Simulation summary

## amorphous InGaZnO4 of low density (4.75 g/cm³), Ga atom (bonded to 4 O; 3.35 Å from the defect) at interstitial H (charge +1; as a hydroxyl; nearest metals Ga at 2.4 Å, Zn at 2.5 Å, Zn at 2.7 Å, Zn at 2.7 Å and Zn at 3.2 Å)
HSE06 on r2SCAN geometries results
remark: such values missed their lab check; a learned potential made the glass
quadrupole coupling C_Q of ⁷¹Ga: 28.6 MHz